Simulation summary

| Crystal | Space group | Case | Theory | ΔV/V0 [%] |
|---|---|---|---|---|
| GeNi2 | P63/mmc | at 15 gigapascals | r2SCAN meta-GGA | -6.317 |
| Cr2O3 | R-3c | at 2.5 gigapascals | DFT (PBE) | -1.159 |
| C4GeSn5 | R3m | at 15 gigapascals | DFT (PBEsol) | -11.60 |
| Hf2Ti3O10 | R-3m | at 15 GPa | DFT (PBE) | -5.316 |
| MoReTe4 | P-6m2 | at 2 gigapascals | rVV10 | -4.645 |
| Al2B2N3Sb | P3m1 | at 5 gigapascals | DFT (PBEsol) | -2.864 |
| O6Pb2TiZr | P4/mmm | at 7.5 gigapascals | DFT (PBEsol) | -3.778 |
| TiNbCSi | R3m | at 2.5 GPa | DFT (PBE) | -1.415 |
| Ag2CuSn | P3m1 | at 5 gigapascals | DFT (PBE) | -5.577 |
| Ti5Nb2C3N4 | R3m | at 4 GPa | DFT (PBE) | -1.417 |
| AsIn4P2Sb | P-4m2 | at 8 gigapascals | DFT (PBEsol) | -10.47 |
| AlN2Sc | P4/mmm | at 3 gigapascals | DFT (PBE) | -1.361 |
| GaInO6Y2 | R3 | at 12 gigapascals | r2SCAN meta-GGA | -6.308 |
| PtSeTe | P3m1 | at 1 GPa | PBE+D3(BJ) | -1.339 |
| S3Se3Sn2Ta | P3m1 | at 0.5 gigapascals | PBE+D3(BJ) | -1.428 |
| CuGdInO4 | I4mm | at 6 gigapascals | DFT (PBEsol) | -3.546 |
| LuTaO4 | P-4m2 | at 15 GPa | DFT (PBE) | -7.081 |
| In3Pd8Sn | P-6m2 | at 8 gigapascals | r2SCAN meta-GGA | -4.622 |
| CuSn2ZnO4 | P4mm | at 2 GPa | r2SCAN+rVV10 | -3.909 |
| NdSi2Zn2 | I4/mmm | at 8 gigapascals | DFT (PBEsol) | -7.344 |
| ZrGeO4 | P-4m2 | at 3 GPa | DFT (PBEsol) | -1.721 |
| CFe4SnTi2 | P4/mmm | at 10 gigapascals | DFT-LDA | -3.640 |
| CdHgSe2 | P-4m2 | at 4 gigapascals | DFT-LDA | -5.786 |
| N5Ti3V2 | R-3m | at 15 gigapascals | r2SCAN meta-GGA | -4.327 |